Calculated properties

GGA-PBEsol run on tetragonal AlNi4Fe3 (I4/mmm) finished: net moment = 1.14 μB per atom
HSE run on monoclinic BaH4O2Br2 (C2/c), (001) slab, 15.2 Å thick film finished: distance between the film's outermost nuclei = 15.29 Å, shortest distance between two atoms = 0.962 Å
r²SCAN run on monoclinic InAlScYN4 (Cm), O_N (next to 2 Al, 1 In, 1 Sc and 2 Y), on 1 of 16 sublattice sites finished: substitution energy = -2.15 eV
GGA-PBEsol run on monoclinic In2ZnSeS3 (Cm) finished: density = 4.613 g/cm³, mean distance to the nearest neighbour = 2.395 Å, lattice constant a = 7.832 Å, lattice constant b = 7.957 Å, lattice constant c = 5.433 Å, β of the conventional cell = 90.93 °
HSE run on monoclinic Sr4GeTeI2 (P2/m), neutral Te_Sr (next to 2 Ge, 3 I and 1 Te), 32-atom cell, chemical potentials of the pure elements (remark: doubtful: it includes the strain energy of another functional's geometry) finished: defect formation energy = 0.47 eV
DFT-LDA run on tetragonal Nb2S (P4/nmm) finished: density of states within about 0.2 eV of the Fermi level = 0.673 states/eV per atom
r²SCAN run on orthorhombic RuMo2Nb3 (Cmmm), (010) slab, 20.2 Å thick film finished: work function = 4.37 eV
MACE-MPA-0 (machine-learned potential) run on NbSi7C8 (P-4m2), neutral Nb vacancy, 64-atom cell, from the pure elements finished: defect formation energy = 3.53 eV